Simulation summary

PET-MAD-S 1.6 (machine-learned potential) gives ZrIr2Si [Cmcm] a lowest optical phonon at the zone centre (negative if imaginary) of 67.32 cm⁻¹. HSE06 predicts that a (11-20) slab of BiInO3 (bismuth indate) [R3c] (d_slab = 11.7 Å) has an electron affinity of 3.11 eV.